First-principles data

| Compound | Space group | Case | Theory | Remark | Result | experimental value |
|---|---|---|---|---|---|---|
| orthorhombic Zn₂VO₄ | Imma | - | r²SCAN | - | E_form -2.04 eV/atom | - |
| rhombohedral Bi₃ScS₆ | R3̄ | - | r²SCAN | - | κ_L along a at 300 K (BTE, r2SCAN) 1.20 W/m-K; lattice contribution to the thermal conductivity along b at 300 K (Boltzmann transport, r2SCAN meta-GGA) 1.20 W/m-K; c-axis lattice thermal conductivity at 300 K from the Boltzmann transport equation with r2SCAN 1.08 W/m-K; thermal-conductivity-weighted median phonon mean free path at 300 K from r2SCAN BTE calculations 38.1 nm; lattice contribution to the thermal conductivity at 300 K (directional average, single isotope per element, r2SCAN + BTE) 1.16 W/m-K; proportion of heat-carrying phonon scattering due to four-phonon interactions in an r2SCAN BTE calculation at 300 K 12.2 % | - |
| TaRhSi | Pnma | - | r²SCAN | - | rigidity modulus 132 GPa; E 337 GPa | - |
| triclinic Pb₃(BO₃)₂ | P1̄ | - | r²SCAN | - | E_form -1.87 eV/atom | - |
| tetragonal LaFeSi | P4/nmm | - | r²SCAN+rVV10 | - | ρ 6.06 g/cm³; formation energy with respect to competing phases 67 meV per atom; atomization energy per atom 5.14 eV/atom; electronic DOS g(E_F) 0.73 per eV per atom | - |
| Y5ZrN4 | C2/m | - | r²SCAN | - | λ × mean-squared phonon energy from r2SCAN (SOC correction included, if any) 384 meV²; Allen-Dynes logarithmic average frequency ω_ln (r2SCAN, any SOC correction included) 27.6 meV | - |
| cubic Ba₆ThO₈ | Fm3̄m | - | HSE | - | computed E_g^dir 4.09 eV | - |
| orthorhombic Na₂SrAl₄Si₄O₁₆ | Iba2 | - | r²SCAN | - | ρ 2.91 g/cm³; formation energy with respect to competing phases -8 meV per atom; atomization energy per atom 6.18 eV/atom | density 2.95 g/cm³ (stronalsite, minor Ba present, specific gravity) |
| SnSiO4 | I-4 | (301) surface | r²SCAN | may be polar | surface energy σ 1.20 J m⁻² | - |
| sigma-Ni₂P₂O₇ | - | temperature: 500 | r²SCAN+U | without scattering by spins | lattice thermal conductivity along the most conductive direction at 500 K (BTE, r2SCAN+U) 2.46 W/m-K; average κ_L at 500 K without isotope scattering (r2SCAN+U, phonon BTE) 2.27 W/m-K; r2SCAN+U phonon thermal conductivity in the a direction at 500 K from Boltzmann transport theory 2.35 W/m-K; lattice contribution to the thermal conductivity along b at 500 K (Peierls–Boltzmann equation, r2SCAN with a Hubbard U correction) 2.24 W/m-K; r²SCAN+U Boltzmann transport lattice thermal conductivity κ_lat along [001] at 500 K 2.17 W/m-K | - |
| monoclinic Nb₂PtTe₆(403̄) surface | C2/m | - | r²SCAN+rVV10 | - | surface energy σ 0.29 J m⁻² | - |
| R-phase BiFeO₃ | - | - | r²SCAN, with HSE06's ε∞ | - | frequency of the highest optical mode at the Γ point (LO–TO splitting included) 630 cm-1; static birefringence 2.092 | - |
| orthorhombic Ba₄Ag₃In | Pmm2 | - | r²SCAN | - | r2SCAN electron-phonon resistivity at 300 K in the lowest-resistivity direction, including any SOC correction 46.88 μΩ cm | - |
| orthorhombic Zn₂AuF₅ | Cmcm | - | r²SCAN0 | - | net magnetic moment μ 0.00 μB/atom | - |
| monoclinic LaSc₃Te₆ | P2₁/m | - | r²SCAN+rVV10 | - | ρ 5.76 g/cm³; formation energy with respect to competing phases 32 meV per atom; atomization energy per atom 4.72 eV/atom | - |
| rhombohedral TiVC₂ | R3̄m | - | r²SCAN, from the optical spectrum | - | ω_p,intra 4.85 eV | - |